Simulation summary

Sr3CaIrO6 [No. 167] was studied in DFT-r2SCAN, where its ⟨ω_ph⟩ equals 285 cm⁻¹, its Debye temp. (from avg. phonon frequency) equals 546 K, its largest phonon band gap equals 21 cm⁻¹, its phonon zero-point energy E_ZP equals 52.9 meV/atom and its c_v at 298 K equals 0.388 J g⁻¹ K⁻¹.

Y(SeO3)F [No. 14] (for T = 600 K) was studied in DFT-r2SCAN, where its median mean free path Λ of thermal energy carriers equals 9.0 nm, its median heat-carrier speed equals 2.6 km/s and its median heat-carrier lifetime equals 2.8 ps.

Within DFT-r2SCAN, α-Mg2V2O7 is found to have a frequency of the highest polar LO mode of 1025 cm⁻¹.

Within DFT-r2SCAN, BaGeTeO6 [No. 163] (for T = 600 K) is found to have a κ_ph ∥ a of 4.9 W/(m K), a κ_L,b of 4.9 W/(m K) and a LTC along the c-axis of 2.3 W/(m K).

Na4FeO3 [No. 9] was studied in r2SCAN+U and HSE06, where its single-crystal elastic constant C11 equals 79.2 GPa, its single-crystal elastic constant C12 equals 40.2 GPa, its single-crystal elastic constant C13 equals 35.4 GPa, its single-crystal elastic constant C22 equals 93.8 GPa, its single-crystal elastic constant C23 equals 33.0 GPa and its single-crystal elastic constant C33 equals 76.4 GPa.

Electrons as charge carriers in AgCu2NbSe4 [No. 111] was studied in HSE06 + spin-orbit coupling, where its S (600 K, doping 1e+18 cm⁻³) equals -624 uV/K, its S (600 K, doping 1e+19 cm⁻³) equals -427 uV/K, its S (600 K, doping 1e+20 cm⁻³) equals -243 uV/K and its S (600 K, doping 1e+21 cm⁻³) equals -110 uV/K.

K2NiO2 [No. 139] was studied in r2SCAN+U and HSE06, where its ε_∞ equals 2.78, its ionic dielectric constant ε_ion equals 3.23, its refractive index equals 1.67, its Δn equals 0.179, its below-gap reflectance equals 0.063 and its α_e equals 8.75 Å³ per formula unit.

Within HSE06 + spin-orbit coupling, electrons as charge carriers in CaAl2Si2-type BaMg2As2 is found to have a S (600 K, doping 1e+18 cm⁻³) of -609 uV/K, a S (600 K, doping 1e+19 cm⁻³) of -411 uV/K, a S (600 K, doping 1e+20 cm⁻³) of -220 uV/K and a S (600 K, doping 1e+21 cm⁻³) of -73 uV/K.